{"compound": "BaPd2Al", "space_group": "Pmmn", "method": "r²SCAN", "density of states within about 0.2 eV of the Fermi energy [states/eV per atom]": 0.345}
{"compound": "(11-20) WTi₂SiC₄ surface", "space_group": "P3m1", "system": "film thickness 4.8 Å", "method": "HSE", "remark": "doubtful: this k-mesh is coarse for a metal", "conduction band minimum below the vacuum level [eV]": 3.58}
{"compound": "In7AlP4As4", "space_group": "Cmm2", "method": "HISS", "computed largest energy gap near the Fermi level [eV]": 1.457, "computed highest occupied to lowest unoccupied eigenvalue gap [eV]": 1.457}
{"compound": "L12 Pt3Ag", "space_group": "Pm-3m", "system": "(311) surface, 5.9 Å film", "method": "HSE", "remark": "doubtful: it includes the strain energy of another functional's geometry", "surface energy σ [J/m2]": 1.70}
{"compound": "Li₂MgCd₃Sc₂Te₈", "space_group": "C2", "method": "DFT-LDA", "m_e* [m_e]": 0.49}
{"compound": "In₃AlP₂Sb₂", "space_group": "Amm2", "system": "neutral aluminum-on-indium antisite defect (Al_{In}) (site 2 of 2), supercell size: 32 atoms", "method": "HSE", "computed largest energy gap near the Fermi level [eV]": 0.687, "computed highest occupied to lowest unoccupied eigenvalue gap [eV]": 0.687}
{"compound": "TaAg₃Pt₅", "space_group": "Imm2", "method": "PET-OMAD-S (machine-learned potential)", "bulk modulus K [GPa]": 205}
{"compound": "(010) double perovskite LiLa₂NbO₆ surface", "system": "film thickness 11.5 Å", "method": "r²SCAN", "IP [eV]": 5.83}